- PbCd4Te5 (space group Imm2): DFT-PBEsol calculated band gap 1.2 eV
- Zr2TiAg (space group P4/mmm), on the lattice of Zr2TiCu: WC calculated band gap 0.0 eV
- TiHg (space group P4/nmm): WC calculated band gap 0.0 eV
- Sc4Zr (space group I4/m): HISS calculated band gap 0.0 eV
- Fr2Na6Te3Se (space group Fmm2): DD-RSH-CAM calculated band gap 2.9 eV
- AgHg2GaTe4 (space group I-42m): DFT-HSE06 calculated band gap 0.6 eV
- IrAg3 (space group Cmmm), on the lattice of IrRh3: PBEsol+SOC calculated band gap 0.0 eV
- PtPd (space group P63/mmc): HISS calculated band gap 0.0 eV